First-principles data

At the r2SCAN-D4//ωB97X-D3(BJ) level, the gas-phase dissociative ionization e⁻ + BiPh2 → BiPh + Ph⁺ + 2 e⁻ (remark: not checked against measurements) shows a thermochemical threshold energy at 0 K of 10.29 eV.
At the HSE level, O interstitial in amorphous Ga-Zn-O (Ga:Zn = 1:1) (at a site where it rests at charge 0 as a peroxide ion, with O bonded to Zn at 1.99 Å, Ga at 2.01 Å, and O bonded to Ga at 1.89 Å, Fermi level at the conduction band minimum, against ½O2) (remark: a learned potential made the glass; not checked against measurements, and a related check on crystals missed; one site in one model) shows a formation energy (charge 0) of 1.04 eV.